Calculated properties

Q: What does PBE0@PBE give for a 2D sheet of ordered As2S1.5Se1.5 (Cm) (3 ML)?
A: The computed VBM–CBM gap is 1.82 eV.
In the lab, bulk As2S1.5Se1.5 (amorphous) shows an optical gap of 2.0 eV.

Q: What does rev-vdW-DF2 give for the (110) surface of Ta2MoCo (Fm-3m) (6.7 Å film)?
A: The computed VBM–CBM gap is 0.00 eV.

Q: What does PBEsol give for the (100) surface plane of Sr2RuNbO6 (strontium ruthenium niobium oxide) (I4/m) (8.4 Å thick film)?
A: The computed VBM–CBM gap is 0.00 eV.

Q: What does PBE0@PBE give for the Bi2O2Se (101) surface (I4/mmm) (11.2 Å thick film)?
A: The computed VBM–CBM gap is 2.75 eV.

Q: What does HSE06 give for baddeleyite-type HfO2?
A: The computed VBM–CBM gap is 5.58 eV.
Experimentally, it has a band gap of 5.7 eV (monoclinic).

Task: estimate the LDA result for the orthorhombic NiGe (100) surface (Pnma) (5.3 Å thick film).
Answer: computed VBM–CBM gap 0.00 eV

Task: estimate the SCAN result for Y3InPN3 (P4/mmm).
Answer: computed VBM–CBM gap 0.00 eV

Q: What does PBE0@PBE give for rock-salt AgCl (Fm-3m)?
A: The computed VBM–CBM gap is 3.11 eV.
Experimentally, it has a band gap of 3.2 eV (indirect).

Task: estimate the PBEsol result for PbAl2SnO6 (R3).
Answer: computed VBM–CBM gap 1.22 eV

Q: What does PBE+D3(BJ) give for the CuSbS2 (100) surface (Pnma) (15.0 Å thick film)?
A: The computed VBM–CBM gap is 0.24 eV.
As measured, bulk CuSbS2 (Pnma) has a band gap of 1.5 eV.

Q: What does PBEsol+D3(BJ) give for the (100) surface of BaAl4 (I4/mmm) (13.6 Å film)?
A: The computed VBM–CBM gap is 0.00 eV.

Q: What does PBE+rVV10L give for a 2D sheet of ordered W0.5Mo0.5S1.5Se0.5 (Cm) (2 ML)?
A: The computed VBM–CBM gap is 1.13 eV.

Task: estimate the PBEsol result for TiRuO4 (titanium ruthenium oxide) (I4_1md).
Answer: computed VBM–CBM gap 0.00 eV

Task: estimate the B3LYP result for Hf4ZrTi3S16 (P-3m1).
Answer: computed VBM–CBM gap 1.38 eV

Q: What does PBE0@PBE give for LiSrSb (lithium strontium antimonide) (Pnma)?
A: The computed VBM–CBM gap is 1.74 eV.

Task: estimate the B3LYP result for the ordered Mg0.6Zn0.4O (110) surface (I4/mmm) (4.2 Å thick film).
Answer: computed VBM–CBM gap 3.98 eV